Calculated properties

Compound, Symmetry, Theory, Remark, Eg^dir − Eg (DD-r2SCANH) [eV]
hexagonal Mg2O8Ti3, #186, DD-r2SCANH, -, 0.12
triclinic potassium trithiostannate, #2, DD-r2SCANH with spin-orbit coupling, -, 0.00
scheelite-type neodymium arsenate, -, DD-r2SCANH, 4f levels left out, 0.00
orthorhombic In3O7V, #63, DD-r2SCANH with spin-orbit coupling, -, 0.13
monoclinic LaMgO6SrTa, #7, DD-r2SCANH with spin-orbit coupling, -, 0.00
monoclinic Ga3N4Sc, #8, DD-r2SCANH with spin-orbit coupling, -, 0.05
orthorhombic CdCu2S3SiTe, #31, DD-r2SCANH with spin-orbit coupling, -, 0.00
cubic RuSSe, #198, DD-r2SCANH with spin-orbit coupling, -, 0.31
monoclinic Al2GaTe3, #12, DD-r2SCANH with spin-orbit coupling, -, 0.13
orthorhombic B3Ba3ClO9Pb2, #20, DD-r2SCANH with spin-orbit coupling, -, 0.02
Ba2BiNbO6, R-3, DD-r2SCANH with spin-orbit coupling, -, 0.03
Sr4SeS3, C2/m, DD-r2SCANH with spin-orbit coupling, -, 0.40
monoclinic GeKS4Y, #4, DD-r2SCANH with spin-orbit coupling, -, 0.05
monoclinic CdCu2Se2SiTe2, #5, DD-r2SCANH with spin-orbit coupling, -, 0.00
monoclinic AsCuO4, #15, DD-r2SCANH with spin-orbit coupling, -, 0.00
orthorhombic Cu2MgS2Se2Si, #31, DD-r2SCANH with spin-orbit coupling, -, 0.00